First-principles data

BaNi2Ga2 [C2/m] | PBEsol | formation energy: -0.3 eV/atom
MoVSe4 [P-6m2] | HISS | net magnetic moment: 0.2 μB/atom
V2ZnN [P6_3/mmc] | r2SCAN | formation energy: -0.8 eV/atom
rock-salt AlP | GFN1-xTB (tight binding) | volume: 17 Å³/atom
CuAu-type CuInS2, +1.5% biaxial strain parallel to (110) | SevenNet-l3i5+D3(BJ) (machine-learned potential) | energy relative to the unstrained cell: 1.726 meV/atom | mean in-plane stress, positive in tension: 0.858 GPa
Ga4In [C2/m] | WC | density of states within about 0.2 eV of the Fermi level: 0.347 states/eV per atom | Drude plasma energy (mean over directions): 7.293 eV | resistivity times mean free path, ρλ (mean over directions): 10.74 10⁻¹⁶ Ω m²
HgZnPb2Bi4 [I-4], constrained to the HgZnSn2Bi4 lattice | r2SCAN (remark: without LO-TO splitting) | highest zone-center phonon frequency: 169 cm-1
HfTiRu2 [Fm-3m], +1.2% biaxial strain in the (001) plane | HSE06 | volume: 16 Å³/atom